formula; symmetry; theory; result
W₁₀O₃N₁₅; Cm; a learned potential, quasi-harmonic to first order, on a structure that the potential relaxed and DFT didn't; "average linear thermal expansion coefficient at 300 K (machine-learning potential) 3.4 ppm/K; mean αL (ML potential, 300–1000 K) 4.5 ppm/K; thermodynamic Grüneisen parameter at 300 K computed with a machine-learned interatomic potential 1.03; thermal pressure coefficient αK_T at 300 K (MLIP) 2.65 MPa/K"
beryllium silicon nitride (BeSiN₂); Pmc2₁; a learned potential, quasi-harmonic to first order, on a structure that the potential relaxed and DFT didn't; "average linear thermal expansion coefficient at 300 K (machine-learning potential) 3.0 ppm/K; mean αL (ML potential, 300–1000 K) 5.4 ppm/K; thermodynamic Grüneisen parameter at 300 K computed with a machine-learned interatomic potential 0.86; thermal pressure coefficient αK_T at 300 K (MLIP) 2.15 MPa/K; axial thermal expansivity along a at T = 300 K using a machine-learned force field 2.6 ppm/K; coefficient of thermal expansion in the b direction at 300 K calculated with a machine learning interatomic potential 3.5 ppm/K"
Ni6CoMn8O23F; P1; a learned potential, quasi-harmonic to first order, on a structure that the potential relaxed and DFT didn't; "average linear thermal expansion coefficient at 300 K (machine-learning potential) 6.7 ppm/K; mean αL (ML potential, 300–1000 K) 8.6 ppm/K; thermodynamic Grüneisen parameter at 300 K computed with a machine-learned interatomic potential 1.28; thermal pressure coefficient αK_T at 300 K (MLIP) 4.11 MPa/K"
Co₂Ti₂H; Cmce; a learned potential, quasi-harmonic to first order, on a structure that the potential relaxed and DFT didn't; "average linear thermal expansion coefficient at 300 K (machine-learning potential) 10.2 ppm/K; thermodynamic Grüneisen parameter at 300 K computed with a machine-learned interatomic potential 1.64; thermal pressure coefficient αK_T at 300 K (MLIP) 4.81 MPa/K; axial thermal expansivity along a at T = 300 K using a machine-learned force field 31.3 ppm/K; coefficient of thermal expansion in the b direction at 300 K calculated with a machine learning interatomic potential -23.3 ppm/K; αc (300 K, MLIP) 22.7 ppm/K"
ScKCs₂F₆; Fm-3m; a learned potential, quasi-harmonic to first order, on a structure that the potential relaxed and DFT didn't; "average linear thermal expansion coefficient at 300 K (machine-learning potential) 26.9 ppm/K; thermodynamic Grüneisen parameter at 300 K computed with a machine-learned interatomic potential 1.61; thermal pressure coefficient αK_T at 300 K (MLIP) 3.13 MPa/K; axial thermal expansivity along a at T = 300 K using a machine-learned force field 26.9 ppm/K; coefficient of thermal expansion in the b direction at 300 K calculated with a machine learning interatomic potential 26.9 ppm/K; αc (300 K, MLIP) 26.9 ppm/K"
LiBeTiF7; P213; a learned potential, quasi-harmonic to first order, on a structure that the potential relaxed and DFT didn't; "average linear thermal expansion coefficient at 300 K (machine-learning potential) 0.0 ppm/K; mean αL (ML potential, 300–1000 K) 2.8 ppm/K; thermodynamic Grüneisen parameter at 300 K computed with a machine-learned interatomic potential 0.00; thermal pressure coefficient αK_T at 300 K (MLIP) 0.00 MPa/K; axial thermal expansivity along a at T = 300 K using a machine-learned force field 0.0 ppm/K; coefficient of thermal expansion in the b direction at 300 K calculated with a machine learning interatomic potential 0.0 ppm/K"
Cu₂PdLa; Pmma; a learned potential, quasi-harmonic to first order, on a structure that the potential relaxed and DFT didn't; "average linear thermal expansion coefficient at 300 K (machine-learning potential) 14.1 ppm/K; mean αL (ML potential, 300–1000 K) 14.4 ppm/K; thermodynamic Grüneisen parameter at 300 K computed with a machine-learned interatomic potential 1.81; thermal pressure coefficient αK_T at 300 K (MLIP) 4.05 MPa/K; axial thermal expansivity along a at T = 300 K using a machine-learned force field 17.0 ppm/K; coefficient of thermal expansion in the b direction at 300 K calculated with a machine learning interatomic potential 7.6 ppm/K"